Calculations on Mg₄HgO₅ (space group C2/m, monoclinic) with r2SCAN yield a ⟨d⟩ from the Hg site to its 6 NNs of 2.362 angstrom.
Calculations on Mg₅HgO₆ (space group P2/m, monoclinic) with r2SCAN yield a ⟨d⟩ from the Hg site to its 6 NNs of 2.340 angstrom.
Calculations on Mg₂Hg₄S₃Se₃ (space group P2/m, monoclinic) with r2SCAN yield a ⟨d⟩ from the Hg site to its 6 NNs of 2.820 angstrom.
Calculations on Pb4Hg2Se3Te3 (space group Cm) with PBEsol yield a ⟨d⟩ from the Hg site to its 6 NNs of 2.963 angstrom.
With r2SCAN+D3(BJ), we obtain for PbHgBr₂I₂ (space group C2/m, monoclinic) a ⟨d⟩ from the Hg site to its 6 NNs of 2.983 angstrom.
Calculations on Mg3HgO4 (space group C2/m) with r2SCAN yield a ⟨d⟩ from the Hg site to its 6 NNs of 2.363 angstrom.
With HSE06, we obtain for Pb5HgSe6 (space group C2/m) a ⟨d⟩ from the Hg site to its 6 NNs of 2.941 angstrom.